Calculated properties

rev-vdW-DF2 gives Mo(CH3)Cl2* on Mo(110) (remark: some starts fell apart, so it may be short-lived) a shortest bond from adsorbate Mo to surface Mo of 2.40 Å, a shortest C–Mo bond length between adsorbate and surface of 2.32 Å, a shortest H–Mo bond length between adsorbate and surface of 2.09 Å, a shortest Cl–Mo bond length between adsorbate and surface of 2.58 Å, a d_Mo–C of the adsorbed species of 2.65 Å and a longest C–H bond in the adsorbed species of 1.14 Å.
r2SCAN+rVV10 gives atomic H adsorbed on Ir(111), with a quarter layer of O in fcc hollows (2×2) (surface concentration 0.98E14 cm-2) a surface deformation energy of 0.03 eV, an interaction energy (E_int) of the distorted fragments, adsorbate and surface of -2.96 eV, an E_c^nl contribution to E_ads of -0.04 eV, a zero-point energy change upon adsorption (ΔZPE) of 0.20 eV and a largest harmonic wavenumber of the adsorbed species of 2198 cm-1.
ωB97M-V/C-PCM//B3LYP-D4 gives the aqueous cleavage of the Si-N bond of Si(NH2)3-NHBH2 (a cluster model of SiBN) by HF2⁻ (3 further explicit waters, etchant at 1 mol/L, associative path) (remark: this method missed its lab check) a reactant-complex free energy at 25 °C, referenced to the free reactants of 44.0 kJ/mol, a G_rel of the 1st TS (forming Si–F bond, 25 °C, zero at separated reactants) of 50.3 kJ/mol, a Gibbs energy change from the separated reactants to the first intermediate (adduct) at 25 °C of -6.7 kJ/mol, a ΔG(separated reactants → TS2) at 25 °C (H transfer) of 79.8 kJ/mol, a ΔG of the second intermediate vs. separated reactants (adduct, 25 °C) of 57.1 kJ/mol and a ΔG‡ for Si-N cleavage with H transfer via TS3 measured from the separated reactants at 25 °C of 76.2 kJ/mol.
HSE06 predicts that lanthanum–cerium co-doped tetragonal HfO2 (P42/nmc), on 12.5% and 6.25% of cation sites respectively, with 3.12% of O sites vacant as compensation (zero stress, one Hf26La4Ce2O62 special quasirandom structure (SQS)) (remark: not checked against measurements; the tetragonal cell is distorted, and is tetragonal only on average; the cell is held, and may deform if free) has a ⟨ε_∞⟩ of 4.42.
GGA-PBEsol gives a N interstitial defect (N_i) in alpha-Al2O3 (R-3c) (net charge -3 e) a smallest eigenvalue of the on-site force-constant matrix of N of 14.9 eV/Å², a N self-force constant in the principal direction of intermediate stiffness of 25.7 eV/Å² and an on-site IFC of N (stiffest axis) of 33.5 eV/Å².
HSE06 ΔSCF on r2SCAN geometries gives the O atom (of those within 4 Å) whose 1s level changes most at an O vacancy holding one H (charge +1) in amorphous Ga-Zn oxide (Ga:Zn = 1:2) (remark: not checked against measurements; a learned potential made the glass; without the cell's charged background, about 0.2 eV higher per unit of positive charge; some sites include a lasting rearrangement of the glass) a ΔE_B(O 1s) relative to the O average in the defect-free film (mean of 5 sites) of 0.20 eV, an E_b(O 1s, lowest of 5 sites) − E_b(O 1s, defect-free film mean) of -0.19 eV and an O 1s chemical shift with respect to the average O 1s binding energy in the defect-free film, highest of 5 sites of 0.53 eV.
PBEsol (partly with r2SCAN force constants) + T-matrix and Boltzmann transport predicts that a Br dopant on a N site (BrN) in GaN (charge state +2, free-carrier scattering neglected, defect concentration 1 × 10²⁰ cm⁻³, directionally averaged) (remark: the same calculation in r2SCAN missed its lab check on dopants that give free carriers; the defect's scattering is probably a little low) has a LTC at 300 K with the defect modelled solely by changes in interatomic force constants of 118 W m-1 K-1.
r2SCAN+rVV10 predicts that an In atom (in CH3In; bonded to C, and to 3 Ru of the surface) of reacted InMe3 (split into CH3In (on Ru) and 2 × CH3 (on Ru)) on 0.25 ML O(hcp)/Ru(0001)-(2×2) (areal coverage of 0.99 per square nanometer) (remark: other products may be lower) has an In-C bond distance of 2.13 Å, a minimum In–Ru bond distance to the substrate of 2.71 Å, a longest In–Ru(surf) bond length of 2.76 Å and a height along the surface normal, measured from the adsorbate-free slab's topmost heavy atom of 1.1 Å.
LAK on r2SCAN geometries predicts that an In atom (bonded to 6 O; 3.42 Å from the defect) at an O vacancy holding one H (charge -1; as H on metal; the missing O was bonded to 3 In and 1 Zn; nearest metals In at 1.8 Å, In at 2.0 Å, Zn at 2.1 Å, In at 3.2 Å and In at 3.4 Å) in amorphous In-Zn oxide (In:Zn = 2:1) (remark: such values missed their lab check, which had only other elements; a learned potential made the glass; it may ionize in a larger cell; metals trap two of the electrons, and in HSE06 such forms are almost never as stable as charge +1; includes a lasting rearrangement of the glass) has a ¹¹⁵In NQCC (C_Q) of 143 MHz.
GGA-PBEsol predicts that Si solute at the Σ9(221)[1-10] STGB in fcc Cu (one segregated atom for every 0.77 nm² of boundary) (remark: the same calculation in r2SCAN missed its lab check) has a solute segregation energy to the lowest-energy site from a substitutional site in bulk Cu (negative if bound) of -0.23 eV.
r²SCAN gives an O atom (bonded to 3 Ga; 2.86 Å from the defect) at an O vacancy (charge +2; the missing O was bonded to 3 Ga; nearest metals Ga at 2.5 Å, Ga at 2.7 Å, Ga at 3.3 Å, Zn at 3.3 Å and Zn at 3.4 Å) in amorphous indium gallium zinc oxide with an atomic ratio of In:Ga:Zn = 1:2:1 (remark: such values missed their lab check; a learned potential made the glass; includes a lasting rearrangement of the glass) a ¹⁷O quadrupole coupling constant (C_Q) of 4.78 MHz and an asymmetry η_Q of the quadrupole coupling tensor of 0.66.
r2SCAN with semicore states predicts that a Zn atom (bonded to 5 O at 2.02 to 2.21 Å) in a-InGaZnO4 obtained at a quenching rate of 270 K ps⁻¹ (defect-free, melt-quenched sample 3) (remark: such values missed their lab check; a learned potential made the glass) has a zinc-67 quadrupolar coupling C_Q of 19.5 MHz.